Calculated properties

Formula	Case	Method	Result
third transition state in the aqueous cleavage of the Si-Si bond of Si(SiH3)3-SiH3 (a cluster model of silicon) by water (helped by H3PO4)	3 further explicit waters, etchant at 1 mol/L, associative path; at this point: 2 H transfers	ωB97M-V/SMD//B3LYP-D4	central Si atomic charge (IAO) 0.48 e; IAO atomic charge on the departing Si atom -0.08 e
the third transition state in the aqueous cleavage of the Si-Si bond of SiH(OSiH3)2-SiH3 (a cluster model of silicon's native oxide) by OH⁻ with N(CH3)4⁺	3 further explicit waters, etchant at 1 mol/L, its parts already together, associative path; at this point: H transfer	ωB97M-V/SMD//B3LYP-D4	central Si atomic charge (IAO) 1.66 e; IAO atomic charge on the departing Si atom -0.09 e
third transition state in the aqueous cleavage of the Si-Si bond of SiH(OSiH3)(SiH3)-SiH3 (a cluster model of silicon's native oxide) by F⁻ with NH4⁺	3 further explicit waters, etchant at 1 mol/L, its parts already together, associative path; at this point: 2 H transfers	ωB97M-V/SMD//B3LYP-D4	central Si atomic charge (IAO) 1.27 e; IAO atomic charge on the departing Si atom 0.02 e
second intermediate in the aqueous cleavage of the Si-H bond of SiH2(OH)-H by OH⁻	3 further explicit waters, etchant at 1 mol/L, associative path; at this point: with the bond broken and a new group on the center	ωB97M-V/SMD//B3LYP-D4	central Si atomic charge (IAO) 1.37 e; IAO atomic charge on the departing H atom -0.54 e